DFT results

- shorted FeCAP made of (001)-oriented Pca21 Hf0.5Zr0.5O2 and W(110) electrodes, 8 cation planes thick, ordered alloy, bcc W strained to fit the film, abrupt single-domain model, polarization counted from cubic fluorite, with 1 O removed for each outermost cation at its top interface, at the top electrode: PBEsol on r²SCAN+rVV10 geometries (remark: the same calculation in r2SCAN+rVV10 missed its lab check; includes any change in the interface's bonding) electron barrier change ΔΦ_n upon polarization switching (away from the electrode minus toward it) 0.79 eV
- ferroelectric o-phase (Pca21) ZrO2 (001) layer between two grounded Ti-terminated TiN (111) contacts, 8 cation planes thick, rock-salt TiN strained to fit the film, abrupt single-domain model, polarization counted from cubic fluorite, with 1 O added for each outermost cation at its top interface, at the bottom electrode: PBEsol with a finer k-mesh on r²SCAN+rVV10 geometries (remark: the same calculation in r2SCAN+rVV10 missed its lab check; includes any change in the interface's bonding) electron barrier change ΔΦ_n upon polarization switching (away from the electrode minus toward it) 0.30 eV